Calculated properties

Q: What does rev-vdW-DF2 give for a sheet of PbGeCTe (space group R3m) (2 layers thick)?
A: The cleavage energy Ecl is 0.53 J/m².

Q: What does PBE+D3(BJ) give for a sheet of GeAsSe (space group Pnna) (2 layers thick)?
A: The cleavage energy Ecl is 0.38 J/m².